Computed values

| Crystal | System | Functional | Remark | Result |
|---|---|---|---|---|
| C at the [1-10] Σ19 (116) symmetric tilt grain boundary in bcc Mo | one segregated atom for every 0.61 nm² of boundary | RPBE | only its sign in r2SCAN was checked against measurements | Rice-Wang change in the work of separation per solute atom (negative if embrittling) (solute left where the cleavage finds it) 0.05 eV |
| Zr in place of Al at the Σ = 9 (221) symmetric tilt grain boundary (tilt axis [1-10]) in CsCl-type NiAl | one segregated atom for every 0.74 nm² of boundary | PBEsol | not checked against measurements; the cut leaves faces that lie above the crystal's plain ones | Rice-Wang change in the work of separation per solute atom (negative if embrittling) (solute left where the cleavage finds it) 0.07 eV |
| In at the [001] Σ13 (320) symmetric tilt grain boundary in fcc Cu | one segregated atom for every 0.69 nm² of boundary | PBEsol | only its sign in r2SCAN was checked against measurements | Rice-Wang change in the work of separation per solute atom (negative if embrittling) (solute left where the cleavage finds it) -0.33 eV |
| S substituting for Si at the coincidence interface of B20 CoSi(001) with Ru(0001) | 1 solute per 0.96 nm², 5:15 surface unit cell match, twist angle 11.6°, Ru strain 2.5% and -1.4% | r²SCAN | this method missed its lab check; an idealized interface, with no sites tried inside the Ru; the host has moments that may be an artifact; the interface was relaxed in a higher electronic state; the conductor would break within itself first | Rice-Wang change in the work of separation per solute atom (negative if embrittling) (solute on the Ru fracture surface) -1.61 eV; change in the work of separation per area (solute on the Ru fracture surface) -0.27 J/m² |
| manganese at the coincidence-lattice interface of copper (111) with the nitrogen-terminated (111) face of TiN | A = 0.66 nm² per solute, coincidence lattice of 4:3 surface meshes, azimuthal rotation 30°, TiN strained by -2.4% and -2.4% | r²SCAN | this method missed its lab check; an idealized interface, with no sites tried inside the TiN | Rice-Wang change in the work of separation per solute atom (negative if embrittling) (solute on the Cu fracture surface) 0.59 eV; change in the work of separation per area (solute on the Cu fracture surface) 0.14 J/m² |
| Co at the coincidence interface of Cu(111) with Ta-terminated rock-salt TaN(111) | one solute atom per 0.72 nm², matched at 13:9 surface cells, rotated by 13.9°, TaN strained by -2.3% and -2.3% | r²SCAN | this method missed its lab check; an idealized interface, with no sites tried inside the TaN; the partner has distorted; the conductor would break within itself first | Rice-Wang change in the work of separation per solute atom (negative if embrittling) (solute on the TaN fracture surface) -0.15 eV; change in the work of separation per area (solute on the TaN fracture surface) -0.03 J/m² |
| P substituting for Si at the coincidence interface of Si-terminated CoSi2(111) with Ta-terminated WC-type TaN(0001) | one solute atom per 0.86 nm², matched at 7:12 surface cells, rotated by 10.9°, TaN strained by -2.2% and -2.2% | r²SCAN | this method missed its lab check; an idealized interface, with no sites tried inside the TaN; the conductor would break within itself first | Rice-Wang change in the work of separation per solute atom (negative if embrittling) (solute on the CoSi2 fracture surface) -0.29 eV; change in the work of separation per area (solute on the CoSi2 fracture surface) -0.05 J/m² |
| Sb on an interfacial Si site (coherent interface, C54 TiSi2(001) / O-terminated α-quartz SiO2(0001)) | 1 solute per 0.59 nm², 1:1 surface-cell coincidence, twist 0.1°, SiO2 strain -2.9% and -3.4%, axes set so that a < b < c | RPBE | the same calculation in r2SCAN missed its lab check; an idealized interface, with no sites tried inside the SiO2; the conductor would break within itself first; the fracture surfaces are metastable; the bare oxygen-rich face may have a lower form | Rice-Wang change in the work of separation per solute atom (negative if embrittling) (solute on the TiSi2 fracture surface) -0.94 eV |
| O at the coincidence interface of Cu(111) with O-terminated α-Al2O3(0001) | A = 0.72 nm² per solute, coincidence lattice of 13:4 surface meshes, azimuthal rotation 13.9°, Al2O3 strained by -4.2% and -4.2% | r²SCAN | this method missed its lab check; an idealized interface, with no sites tried inside the Al2O3; the host has moments that may be an artifact; the conductor would break within itself first; the fracture surfaces are metastable; the bare oxygen-rich face may have a lower form | Rice-Wang change in the work of separation per solute atom (negative if embrittling) (solute on the Cu fracture surface) -0.97 eV; change in the work of separation per area (solute on the Cu fracture surface) -0.22 J/m² |
| interstitial C at the coincidence interface of IrAl(110) with Ta-terminated WC-type TaN(0001) | A = 1.14 nm² per solute, coincidence lattice of 9:16 surface meshes, azimuthal rotation 5.9°, TaN strained by -0.4% and -4.2% | PBEsol | the same calculation in r2SCAN missed its lab check; an idealized interface, with no sites tried inside the TaN; the conductor would break within itself first | Rice-Wang change in the work of separation per solute atom (negative if embrittling) (solute on the IrAl fracture surface) 0.80 eV |
| Ni at the Σ7 (21-30)[0001] symmetric tilt grain boundary in hcp Ru | one solute atom per 0.61 nm² | RPBE | only its sign in r2SCAN was checked against measurements; the host has moments that may be an artifact | Rice-Wang change in the work of separation per solute atom (negative if embrittling) (solute left where the cleavage finds it) -0.22 eV |
| N segregant at the Ti-terminated Mo(110)/TiN(111) coincidence interface | A = 0.98 nm² per solute, coincidence lattice of 14:13 surface meshes, azimuthal rotation 0.8°, TiN strained by 0.2% and -2.7% | RPBE | the same calculation in r2SCAN missed its lab check; an idealized interface, with no sites tried inside the TiN | Rice-Wang change in the work of separation per solute atom (negative if embrittling) (solute on the TiN fracture surface) -0.61 eV |
| silver at the coincidence interface joining Ru(0001) to β-Si3N4(0001) | A = 1.58 nm² per solute, coincidence lattice of 25:3 surface meshes, azimuthal rotation 30°, Si3N4 strained by 2.6% and 2.6% | PBEsol | the same calculation in r2SCAN missed its lab check; an idealized interface, with no sites tried inside the Si3N4; includes a transfer of charge that parted faces wouldn't have | Rice-Wang change in the work of separation per solute atom (negative if embrittling) (solute on the Si3N4 fracture surface) 0.27 eV |
| N at the Ir/β-Si3N4 coincidence phase boundary, (111) plane of Ir against (0001) plane of β-Si3N4 | A = 1.60 nm² per solute, coincidence lattice of 25:3 surface meshes, azimuthal rotation 30°, Si3N4 strained by 3.2% and 3.2% | RPBE | the same calculation in r2SCAN missed its lab check; an idealized interface, with no sites tried inside the Si3N4 | Rice-Wang change in the work of separation per solute atom (negative if embrittling) (solute on the Ir fracture surface) -0.77 eV |
| titanium at the Σ5 (310)[001] symmetric tilt grain boundary in fcc iridium | one segregated atom for every 0.94 nm² of boundary | PBEsol | only its sign in r2SCAN was checked against measurements | Rice-Wang change in the work of separation per solute atom (negative if embrittling) (solute at its most stable site on either fracture surface) -0.06 eV |
| O at the Cu/β-Si3N4 coincidence phase boundary, (111) plane of Cu against (0001) plane of β-Si3N4 | A = 0.50 nm² per solute, coincidence lattice of 9:1 surface meshes, azimuthal rotation 0°, Si3N4 strained by -0.3% and -0.3% | RPBE | the same calculation in r2SCAN missed its lab check; an idealized interface, with no sites tried inside the Si3N4; the conductor would break within itself first; the fracture surfaces are metastable | Rice-Wang change in the work of separation per solute atom (negative if embrittling) (solute on the Cu fracture surface) 0.44 eV |